compound; system; functional; remark; result
bare W(110); "tetrakis(dimethylamido)hafnium adsorbed on a full inhibitor layer of butanethiol (bound by BuSH → C4H9S* + ½ H2; 6.1 per nm²), 1.48 nm² cell"; optB88-vdW//r2SCAN+rVV10; not checked against measurements; adsorption energy of the intact molecule, negative when bound -0.67 eV
Ge(100)-(2×1) with two H per dimer, one on each dimer atom; reaction Ge-H* + Si2H6 → Ge-SiH2(SiH3)* + H2, surface cell area 1.28 nm²; optB88-vdW//r2SCAN+rVV10; "not checked against measurements; other bonds change too"; "energy change of reaction from isolated reactants to adsorbed products -0.60 eV; energy of the separated products relative to the separated reactants -0.54 eV; energy required to desorb the gaseous product 0.06 eV"
(2×1)-reconstructed Si(100) with each dimer capped by one NH₂ and one H (NH₂ groups all on the same side of the row); "reaction [C4H9S]* + Hf(NMe2)4 → NMe2* + [C4H9S]Hf(NMe2)3 (Hf(NMe2)4 = tetrakis(dimethylamido)hafnium) at a full inhibitor layer of butanethiol (bound by BuSH + NH2* → C4H9S* + NH3; 3.4 per nm²), less one molecule per cell,, surface cell area 1.18 nm²"; rev-vdW-DF2//r2SCAN+rVV10; "not checked against measurements; from a constrained structure, not a true saddle"; "E_TS relative to the separated reactants 0.30 eV; activation barrier relative to the adsorbed state 1.06 eV"
TiN(111) with θ(O) = 1 at the next N sites and θ(H) = 1/3 on top of the O; "reaction O-[C6H11]* + Hf(NMe2)4 → O-Hf(NMe2)3* + [C6H11]NMe2 (Hf(NMe2)4 = tetrakis(dimethylamido)hafnium) at a full inhibitor layer of 3-hexyne (bound by hexyne + H* → C6H11*; 3.1 per nm²), less one molecule per cell,, in-plane cell area 1.62 nm², pressure of the gas 10 Pa"; transition-state theory on rev-vdW-DF2//r2SCAN+rVV10; "not checked against measurements; a surface atom is drawn up, over an unknown barrier; from a constrained structure, not a true saddle; other bonds change too; the final products' energy is unknown; with estimated vibrations"; "log₁₀ of the net reaction rate per surface site (s⁻¹) at 150 °C, side reactions ignored -42.7; log₁₀ of the net reaction rate per surface site (s⁻¹) at 250 °C, side reactions ignored -35.5; log₁₀ of the net reaction rate per surface site (s⁻¹) at 350 °C, side reactions ignored -30.7"